Calculated properties

Within optB88-vdW//r2SCAN+rVV10, the reaction O-H* + Ta(NtBu)(NMe2)3 → O-Ta(NtBu)(NMe2)2* + HNMe2 (Ta(NtBu)(NMe2)3 = (tert-butylimido)tris(dimethylamido)tantalum) at a full inhibitor layer of (dimethylamino)trimethylsilane (bound by SiMe3(NMe2) + H* → SiC3H9* + C2H7N; 0.7 per nm²) on methylated amorphous SiO2 (a model of SiOCH), with 2.8 Si-CH3 and 1.4 OH per nm² (1.45 nm² cell) (remark: not checked against measurements; one patch of a glass that a learned potential made; the slab may have a lower form) is found to have a ΔE‡ relative to the separated reactants of -0.68 eV, an activation barrier from the adsorbed state of 0.61 eV, a ΔE, separated reactants → adsorbed products of -1.70 eV and an overall reaction energy, separated reactants to separated products of -1.00 eV.
An O atom (bonded to 3 Ga; 3.14 Å from the defect) at an O vacancy (charge +2; the missing O was bonded to 1 In and 2 Ga; nearest metals Ga at 2.6 Å, In at 2.7 Å, Ga at 3.1 Å, Ga at 3.3 Å and Zn at 3.4 Å) in amorphous multicomponent oxide with In, Ga and Zn cations in a mole ratio of 1:4:1 was studied in r2SCAN (remark: not checked against measurements; a learned potential made the glass; includes a lasting rearrangement of the glass; without the cell's charged background, about 0.2 eV higher per unit of positive charge; with the core hole its sign may differ), where its initial-state O 1s core-level shift (CLS) from the mean O binding energy in the defect-free film equals 1.05 eV and its defect-induced initial-state shift in the O 1s binding energy of the same atom equals 0.11 eV.
Within PBE0-D3(BJ)//ωB97X-D3(BJ), the gas-phase dissociative ionization e⁻ + SnEtCl → SnCl⁺ + C2H5 + 2 e⁻ (remark: not checked against measurements) is found to have a 0 K thermochemical threshold energy of 9.28 eV.
the reaction of adsorbed NiCl$_{2}$ with adsorbed Si to form adsorbed NiCl and adsorbed SiCl on the Si-terminated (111) facet of NiSi$_{2}$ was studied in rev-vdW-DF2 (remark: this method puts whole depositions too far uphill), where its Δ$_{r}$E for separately adsorbed species equals -0.33 eV.
The reaction Al-O + NH3 → Al-NH2 + H-O of one molecule with one Al-O bond in amorphous Al2O3 (at one 1.88 Å bond picked for a low transition state, with the attacked Al bonded to 5 O, and the leaving O to 3 Al at angles of 94° and 131° to the bond) was studied in PBE0-D3(BJ) on r2SCAN+rVV10 geometries (remark: a learned potential made the glass; the attacked bond doesn't fully break), where its computed zone-center band gap of the transition-state supercell equals 6.24 eV and its computed zone-center band gap of the reacted supercell equals 6.20 eV.
Within HSE06 on r2SCAN geometries, a Zn atom (bonded to 4 O; 3.59 Å from the defect) at interstitial H (charge -1; as a hydroxyl; nearest metals Zn at 2.2 Å, Zn at 2.3 Å, Ga at 2.4 Å, In at 2.7 Å and In at 3.0 Å) in InGaZnO$_{4}$ in the amorphous phase (remark: such values missed their lab check; a learned potential made the glass; it may ionize in a larger cell; metals trap two of the electrons, and in HSE06 such forms are almost never as stable as charge +1; includes a lasting rearrangement of the glass) is found to have a ⁶⁷Zn quadrupole coupling constant (C_Q) of -27.3 MHz.
Within r2SCAN, Nb [Im$\bar{3}$m] (tensile axis ∥ [100], all other σ$_{ij}$ = 0) is found to have a length of the most stretched Nb–Nb bond at 0% tensile strain of 3.303 Å, a length of the most stretched Nb–Nb bond at 1% tensile strain of 3.336 Å, a length of the most stretched Nb–Nb bond at 2.5% tensile strain of 3.386 Å and a length of the most stretched Nb–Nb bond at 5% tensile strain of 3.469 Å.
the reaction H$_{2}$O$_{2}$ + [In(OH)$_{3}$(NH$_{2}$)]⁻ → NH$_{3}$ + [In(OH)$_{3}$(OOH)]⁻ in aqueous solution (undissociated species, c = 1 mol/L, pure H2O as implicit solvent only) was studied in DLPNO-CCSD(T)/CBS//B3LYP-D4 plus ωB97M-V/SMD solvation (remark: checked against only a few measurements), where its ΔG of reaction (25 °C) equals -44.4 kJ mol⁻¹.
Within DD-RSH-CAM, Mo$_\text{i}$ in B$_{4}$C [Cm] (remark: a lower state may be missing; less sure for a partly filled d or f shell; this method missed its lab check) is found to have a (2-/-) double acceptor level above the valence band of 3.12 eV and a (2-/-) double acceptor level below the conduction band of 0.90 eV.
the gas-phase reaction Cd(NMe2) → Cd + NMe2 was studied in ωB97M-V//PBE0-D3(BJ) (remark: not checked against measurements), where its bond-breaking enthalpy at 298 K equals 7.4 kJ mol⁻¹, its ΔG$_{r}$ at 298 K and 1 bar equals -23 kJ mol⁻¹, its ΔG$_{r}$ at 500 K and 1 bar equals -44 kJ mol⁻¹ and its ΔG$_{r}$ at 700 K and 1 bar equals -65 kJ mol⁻¹.
An O atom (bonded to 3 Ga at 1.90 to 1.93 Å) (the higher in coupling of 2 such) in Ga$_{2}$O$_{3}$ in the amorphous phase (quenched sample no. 2, free of defects) was studied in HSE06 on r2SCAN geometries (remark: such values missed their lab check; a learned potential made the glass), where its ¹⁷O quadrupole coupling constant (C_Q) equals 6.55 MHz.
Within r2SCAN+rVV10, a shorted thin-film capacitor of wurtzite-structured Al$_{0.67}$Sc$_{0.33}$N(0001) with N-terminated ZrN(111) as top and bottom electrodes (abrupt-interface single-domain slab with 8 cation planes, minority cations forming ordered zigzag chains, film lattice imposed in plane on NaCl-structure ZrN, polarization directed toward higher plane numbers) (remark: not checked against measurements; an electrode reconstructed) is found to have a DOS(E$_{F}$) of cation plane 1 of 2.9e-05 per eV per cation, a DOS(E$_{F}$) of cation plane 2 of 2.6e-06 per eV per cation, a DOS(E$_{F}$) of cation plane 3 of 6.3e-07 per eV per cation, a DOS(E$_{F}$) of cation plane 4 of 8e-07 per eV per cation, a DOS(E$_{F}$) of cation plane 5 of 6.4e-06 per eV per cation and a DOS(E$_{F}$) of cation plane 6 of 2.3e-05 per eV per cation.